DFT results

DFT (PBE) predicts that PtPd2NiGe4 (space group Pm) (-1% uniaxial strain along [100]) has a theoretical bandgap energy of 0.00 eV.
DFT (PBE) gives Ca2ZrPbO6 (space group P4/mmm, No. 123) (remark: doubtful) a harmonic average of the effective mass of holes over crystal directions of 1.264 m₀.